First-principles data

formula, system, theory, remark, Voronoi spin population of the atom [electrons]
monoclinic hafnium oxide, "Cu_i–Lu_Hf center, charge -1, spin 1/2, about C1 symmetry, nucleus: Hf with 7 O at 2.07 to 2.28 Å and 1 Cu at 2.69 Å, 2.69 Å from the atom with the most spin", DD-PBE0 on HSE06 geometries, this charge is never the stable one, 0.099
4H-silicon carbide, "v_C–Sc_Si center, 4H polytype, charge -2, spin 1/2, on the hexagonal site of C and the quasi-cubic site of Si, about Cs symmetry, nucleus: Si with 4 C at 1.87 to 1.89 Å, 5.83 Å from the atom with the most spin, mean of 2 alike", r2SCAN on HSE06 geometries, -, 0.003